W$_{2}$NiCoP$_{4}$ (P-3m1); DFT (PBEsol); near-Fermi-level density of states (DOS, window half-width ≈ 0.2 eV): 0.316 states/eV per atom; Voigt–Reuss–Hill shear modulus: 132.0 GPa; Hill Young's modulus E$_{H}$: 332.4 GPa; stiffness matrix element C11: 361.3 GPa; stiffness matrix element C12: 154.6 GPa; stiffness matrix element C13: 154.3 GPa
CrB-type yttrium monosilicide (Cmcm); WC; near-Fermi-level density of states (DOS, window half-width ≈ 0.2 eV): 0.544 states/eV per atom; Fermi velocity averaged over the Fermi surface: 4.267 10⁵ m/s